When Ga2B5As2Sb5 (R3m) is calculated with PET-OMat-S (machine-learned potential), the elastic tensor component C44 is 36.76 GPa, the νH is 0.286, the Vickers hardness (empirical model) is 6.019 GPa, the longitudinal wave speed cL in a polycrystal is 4.823 km/s, the transverse wave speed cT in a polycrystalline solid is 2.639 km/s and the Debye temperature from elastic constants is 324.2 K. When YNiGe (P63/mmc, #194) is calculated with PET-OMat-S (machine-learned potential), the elastic tensor component C44 is 56.51 GPa, the νH is 0.301, the longitudinal wave speed cL in a polycrystal is 4.810 km/s, the transverse wave speed cT in a polycrystalline solid is 2.567 km/s and the Debye temperature from elastic constants is 324.0 K. When La2GaO2 (I4/mmm, #139) is calculated with MACE-MPA-0 (machine-learned potential), the elastic tensor component C44 is 14.23 GPa, the νH is 0.290, the longitudinal wave speed cL in a polycrystal is 3.814 km/s, the transverse wave speed cT in a polycrystalline solid is 2.073 km/s and the Debye temperature from elastic constants is 243.2 K. When Ga4Al2As3Bi3 (P3m1, #156) is calculated with DFT (r2SCAN), the elastic tensor component C44 is 28.17 GPa, the νH is 0.249, the longitudinal wave speed cL in a polycrystal is 4.041 km/s, the transverse wave speed cT in a polycrystalline solid is 2.336 km/s and the Debye temperature from elastic constants is 256.6 K. When Cs2NiTeO6 (P-3m1, #164) (constrained to the Cs2PdTeO6 lattice) is calculated with PET-OMAD-S (machine-learned potential), the elastic tensor component C44 is 9.60 GPa, the νH is 0.247, the longitudinal wave speed cL in a polycrystal is 3.333 km/s, the transverse wave speed cT in a polycrystalline solid is 1.931 km/s and the Debye temperature from elastic constants is 238.2 K. We ran MACE-MPA-0 (machine-learned potential) on Ti2Ir4Ni2B (I4/mmm, #139) and found that its elastic tensor component C44 is 80.57 GPa, its νH is 0.321, its longitudinal wave speed cL in a polycrystal is 5.409 km/s, its transverse wave speed cT in a polycrystalline solid is 2.775 km/s and its Debye temperature from elastic constants is 392.1 K. When HgIn4Sb4Te (R3m, #160) is calculated with PET-OMat-S (machine-learned potential), the elastic tensor component C44 is 13.87 GPa, the νH is 0.309, the longitudinal wave speed cL in a polycrystal is 3.146 km/s, the transverse wave speed cT in a polycrystalline solid is 1.654 km/s and the Debye temperature from elastic constants is 165.7 K. When CaS2C2O6Br6 (R-3, #148) is calculated with SevenNet-0+D3(BJ) (machine-learned potential), the elastic tensor component C44 is 2.02 GPa and the νH is 0.351. When Mn5SeTe4 (I-4m2, #119) (constrained to the Cd5SeTe4 lattice) is calculated with DFT-PBEsol, the elastic tensor component C44 is 17.18 GPa, the largest atomic spin magnetic moment is 4.562 μB, the νH is 0.291, the longitudinal wave speed cL in a polycrystal is 3.216 km/s, the transverse wave speed cT in a polycrystalline solid is 1.745 km/s and the Debye temperature from elastic constants is 180.9 K. We ran EAM (force field) on Fe3CoPt4 (P4/mmm) and found that its elastic tensor component C44 is 90.34 GPa, its νH is 0.375, its longitudinal wave speed cL in a polycrystal is 4.277 km/s, its transverse wave speed cT in a polycrystalline solid is 1.915 km/s and its Debye temperature from elastic constants is 274.5 K. We ran DFT-PBEsol on CaLi2Ga (Fm-3m, #225) and found that its elastic tensor component C44 is 14.40 GPa. We ran SevenNet-l3i5 (machine-learned potential) on RbBrF2 (R-3m) (remark: doubtful: it relaxed to a cell whose proportions differ from the given one's by over 8%) and found that its elastic tensor component C44 is 1.04 GPa, its νH is 0.415, its longitudinal wave speed cL in a polycrystal is 2.334 km/s, its transverse wave speed cT in a polycrystalline solid is 0.888 km/s and its Debye temperature from elastic constants is 99.50 K.